We ran r2SCAN on intermetallic Mo4Cr (I4/m) and found that its incompressibility is 225 GPa.
When intermetallic CaNi4Bi12 (Im-3) is calculated with r²SCAN+rVV10, the principal EFG component V_zz at the Ca site is 0.00 ×10²¹ V/m², the principal EFG component V_zz at the Ni site is -0.61 ×10²¹ V/m², the EFG asymmetry parameter η at the Ni site is 0.00, the absolute value of the nuclear quadrupole coupling constant of nickel is 2.41 MHz, the highest nuclear quadrupole resonance frequency of nickel is 1.20 MHz and the principal EFG component V_zz at the Bi site is -22.5 ×10²¹ V/m².
When ZrNbAl (I4/mmm) is calculated with r2SCAN, the mean atomic volume is 19 Å^3/atom.
We ran r2SCAN on intermetallic Hf6RuRh5 (Cmmm) and found that its formation energy from the elements is -0.9 eV atom⁻¹.
When C11H13BrN2O2S2 (P-1) is calculated with r²SCAN+rVV10 shifted to the HSE06 gap, the theoretical offset of the absorption onset above the band gap is 0.03 eV, the direct-transition absorption onset at α = 10 × 10⁴ cm⁻¹ is 2.99 eV, the direct-transition absorption coefficient α(589 nm) is 0.00 per μm and the ideal solar cell efficiency for a 0.5 μm thick absorber with direct absorption only is 4.9 %.
When intermetallic BaCu5Au7 (Imm2) is calculated with r2SCAN, the principal EFG component V_zz at the Ba site is -1.40 ×10²¹ V/m², the EFG asymmetry parameter η at the Ba site is 0.98, the absolute value of the nuclear quadrupole coupling constant of barium is 8.00 MHz and the highest nuclear quadrupole resonance frequency of barium is 4.59 MHz.
We ran r2SCAN on strontium iridium gallium germanide (Sr2Ir4GaGe3) (P-4m2) and found that its formation energy from the elements is -0.7 eV atom⁻¹.
We ran r2SCAN on copper chromium tin sulfide (Cu2Cr3SnS8) (R-3m) and found that its plasma frequency is 1.32 eV, its root-mean-square Fermi velocity is 1.73 ×10⁵ m/s, its bulk resistivity × electron mean free path is 51.6 ×10⁻¹⁶ Ω m², its smallest intraband plasma frequency is 0.84 eV, its maximum plasma frequency is 1.51 eV and its ρ × λ (best axis) is 39.2 ×10⁻¹⁶ Ω m².
When silver zinc gallium telluride (AgZnGaTe3) (Cm) is calculated with r²SCAN+rVV10, the electron effective mass for density of states calculations is 0.11 m₀, the N_c at 300 K is 8.6e+17 per cm³, the energy offset of the second conduction band from the first is 1.36 eV, the m_h is 0.46 m₀, the hole DOS effective mass is 1.9 m₀ and the 300 K effective density of valence-band states N_V is 6.5e+19 per cm³.
When intermetallic Pd2AuGa (Fmmm) is calculated with r2SCAN, the mean atomic volume is 15 Å^3/atom.
We ran r2SCAN on lanthanum cobalt phosphide (LaCoP) (P6_3/mmc) and found that its mean atomic volume is 19 Å^3/atom.
When sodium indium tungsten fluoride (NaIn2WF8) (C2/m) is calculated with r²SCAN+U, the formation energy from the elements is -2.5 eV atom⁻¹.
We ran r2SCAN on intermetallic Y2RuPt (P4/mmm) and found that its per-atom electron population of the occupied Y(4d) states is 2.0, its centroid of the occupied Y 4d PDOS (E_F = 0) is -2.52 eV, its per-atom electron population of the occupied Ru(4d) states is 7.5, its centroid of the occupied Ru 4d PDOS (E_F = 0) is -1.78 eV, its per-atom electron population of the occupied Pt(5d) states is 9.0 and its centroid of the occupied Pt 5d PDOS (E_F = 0) is -3.56 eV.
When yttrium platinum telluride (Y4PtTe3) (Cmmm) is calculated with r²SCAN+rVV10, the electronic density of states N(E_F) with SO coupling is 0.51 per eV per atom.
We ran r2SCAN on CaNiSi (P21/c) and found that its (ρλ)_max (worst transport axis) is 51.4 ×10⁻¹⁶ Ω m².
We ran r2SCAN on FeRh12Pt3 (P4/mmm) and found that its magnetic moment on the iron atom is 3.37 Bohr magnetons.
When nickel indium antimonide (Ni4InSb12) (Im-3) is calculated with r2SCAN, the formation energy from the elements is -0.1 eV atom⁻¹.
When intermetallic ZnAl5 (P4/mmm) is calculated with r2SCAN, the (ρλ)_max (worst transport axis) is 7.27 ×10⁻¹⁶ Ω m².
When cobalt hexafluorozirconate (R-3m) is calculated with r²SCAN+U, the average Co Bader charge is 1.61 e, the average Zr Bader charge is 2.91 e and the average F Bader charge is -0.75 e.
We ran r²SCAN+U on Cd2NiTeO6 (P21/c) and found that its net magnetic moment μ is 0.0 μB per atom.
We ran r²SCAN+rVV10 on strontium palladium gold antimonide (Sr2PdAu3Sb4) (P-4m2) and found that its minimum gold–antimony bond distance d_min is 2.64 angstrom, its minimum palladium–antimony bond distance d_min is 2.73 angstrom and its minimum strontium–antimony bond distance d_min is 3.53 angstrom.
When barium silver platinum oxide (Ba2AgPtO6) (I4/m) is calculated with r2SCAN, the mean Ag Bader volume is 14.3 Å^3, the mean Ba Bader volume is 22.2 Å^3, the mean Pt Bader volume is 11.1 Å^3 and the mean O Bader volume is 12.5 Å^3.
When intermetallic CuZn5 (Pmma) is calculated with r2SCAN, the CIE 1976 lightness is 87, the colour parameter a* is -1, the b* (CIELAB color) is -3 and the chroma in the CIE L*a*b* colour space is 3.
We ran r2SCAN on Ir-193 Moessbauer spectrometry of intermetallic Zr11Ir4Zn9 (Cmmm) and found that its iridium isomer shift referenced to metallic iridium is 2.38 mm/s.